hexagonal Mg$_2$RuIn (No. 194) by PET-OMAD-S (machine-learned potential) => stiffness matrix element C44 28.37 GPa, Poisson's ratio (Voigt–Reuss–Hill average) 0.341, polycrystalline P-wave velocity 4.596 km/s, polycrystalline shear wave velocity 2.256 km/s, Debye temperature from elastic constants 282.8 K
Ne (Im-3m) by DFT-LDA => calculated lowest direct bandgap 12.05 eV; vs lab value: Ne (solid, Fm-3m): band gap = 21.5 eV (4.2 K, exciton absorption series limit)
orthorhombic SrPtSn$_2$ (No. 63) by MS-PBEl => calculated band-gap energy 0.00 eV
MnSnGe (I4mm) by r2SCAN meta-GGA => formation energy per atom 0.18 eV atom⁻¹